The (10-10) surface of Sr2Au3Ga6 (P-62m) (20.3 Å film) was studied in GGA-PBEsol, where its vacuum work function equals 3.50 eV. Within HSE, SrZrAs2O8 (C2/m) is found to have an E_form of -2.28 eV atom⁻¹.